| formula | system | functional | remark | result |
|---|---|---|---|---|
| N on O's site with added H near the interface of amorphous Al2O3 on β-Ga2O3(-201) | 1.1 Å on the β-Ga2O3 side of interface 1 | TASK | one site in one model; a metastable level in HSE06; the passivant doesn't stay bonded at the defect; includes a wider rearrangement of the stack; its depth differs with its charge; the same calculation in HSE06 missed its lab check | (+2/+1) charge transition level above the VBM of β-Ga2O3 0.80 eV |
| H interstitial in the interfacial region of amorphous SiO2 on the (-201) surface of β-Ga2O3 | z = 5.9 Å into a-SiO2 (z = 0 at interface 2), nearest bonded atoms 1 O at q = +1 and 1 Si at q = -1 | HSE06 | one site in one model; one charge is only metastable; its depth differs with its charge; this method missed its lab check | (+1/0) charge transition level above the VBM of β-Ga2O3 5.11 eV; transition level below conduction band of β-Ga2O3 (+1/0) -0.92 eV; +1/0 CTL referenced to the VBM of amorphous SiO2 5.65 eV; E_CBM(a-SiO2) − ε(+1/0) 1.83 eV |